Simulation summary

non-crystalline In–Ga–Zn oxide with [In]:[Ga]:[Zn] = 5:1:6, O atom (bonded to 3 In and 1 Zn at 1.98 to 2.38 Å), defect-free, melt-quenched sample 2 by HSE06 on r²SCAN geometries (remark: such values missed their lab check; a learned potential made the glass) => ¹⁷O NMR quadrupolar coupling parameter C_Q -1.81 MHz
am-InGaZnO4, O atom (bonded to 2 In, 1 Ga and 1 Zn; 3.08 Å from the defect) at an O vacancy (charge 0; the missing O was bonded to 1 In, 1 Ga and 1 Zn; nearest metals In at 1.4 Å, Ga at 1.6 Å, Zn at 2.3 Å, Zn at 2.8 Å and Zn at 3.0 Å) by DFT-r2SCAN (remark: such values missed their lab check; a learned potential made the glass) => ¹⁷O NMR quadrupolar coupling parameter C_Q 2.95 MHz, EFG tensor asymmetry 0.58
amorphous Si3N4 with 4.3 NH2 and 4.3 NH per nm² versus amorphous SiO2 with 4.1 OH per nm², initial uptake of Mo(CO)6 with no inhibitor, precursor at 10 Pa by transition-state theory on r²SCAN+rVV10 (no better than guessing on published processes) (remark: this method missed its lab check on sticking probabilities; first steps on ideal surfaces, not a film's selectivity; one patch of a glass that a learned potential made; the slab has a lower form; this approach missed its lab check on selectivity) => base-10 logarithm of the uptake rate on Si3N4 normalized to that on SiO2 at 150 °C -1.9, base-10 logarithm of the uptake rate on Si3N4 normalized to that on SiO2 at 250 °C -1.5, base-10 logarithm of the uptake rate on Si3N4 normalized to that on SiO2 at 350 °C -1.2
loss of one F atom from adsorbed SiFI2 to the surface, forming SiI2* and F*, on Si-terminated Mo3Si(110) by harmonic transition-state theory on optB88-vdW//rev-vdW-DF2 (remark: the same calculation in rev-vdW-DF2 missed its lab check on barriers) => log₁₀ of the forward rate constant k_f (s⁻¹) at 200 °C 1.2, log₁₀ of the forward rate constant k_f (s⁻¹) at 300 °C 3.2, log₁₀ of the forward rate constant k_f (s⁻¹) at 400 °C 4.6, log₁₀(k_−1/s⁻¹), reverse step, per site with θ = 1 for each reacting adsorbate, T = 300 °C 5.9
the gas-phase dissociative electron attachment e⁻ + PCl2(OEt) → PCl(OEt)⁻ + Cl by r²SCAN-D4//ωB97X-D3(BJ) (remark: not checked against measurements) => thermochemical threshold at 0 K 2.61 eV
In–P hydrolysis (cluster: In(OH)2(H2O)-PH2, model for: InP, reagent and solvent: water), 1 further explicit water, in pure water, hydrolysis by r²SCAN-D4/SMD//B3LYP-D4 (remark: this method missed its lab check; includes the metal's uptake of water; the metal may hold too few waters) => ΔG(separated reactants → reactant complex) at 25 °C -5.2 kJ/mol, Gibbs energy of the first transition state relative to the separated reactants (3 H transfers, 25 °C) 74.0 kJ/mol, Gibbs energy of the reaction intermediate referenced to the infinitely separated reactants (bond still intact, nothing newly coordinated to the metal except water, 25 °C) 31.5 kJ/mol, product-complex free energy at 25 °C, referenced to the free reactants 43.5 kJ/mol
bare monoclinic HfO2(001), ordered monolayer of the carboxylic acid C5H10O2 (R-COOH → RCOO* + H*, R = butyl, H* on a surface anion), 3.79 molecules per nm², 1 per cell by rev-vdW-DF2 (remark: includes a rearrangement of the surface) => no. of gauche bonds in tails 0 per cell, mean count of surface attachment bonds 3 per molecule, bond length ⟨r(O_mol–Hf_surf)⟩ 2.34 Å
gas-phase reaction Lu(OMe)3 → Lu(OMe)2 + OMe by PBE0-D3(BJ) (remark: not checked against measurements) => enthalpy of bond dissociation at 298 K 417.8 kJ/mol, ΔrS(298 K, 1 bar) 141 J/(mol K)